{"compound": "monoclinic AsSb₂P₃", "space_group": "Cm, no. 8", "method": "r2SCAN+D3(BJ)", "ΔHf [eV atom⁻¹]": 0.1}
{"compound": "orthorhombic FeCu₂Ge₃", "space_group": "Cmmm, no. 65", "method": "r²SCAN", "lattice parameter along the a axis [angstrom]": 4.902, "cell length b [angstrom]": 9.129, "lattice parameter c [angstrom]": 4.040, "density ρ [g/cm³]": 7.364, "mean NN distance [angstrom]": 2.448, "mean interatomic distance between copper and its 10 nearest neighbouring atoms [angstrom]": 2.538}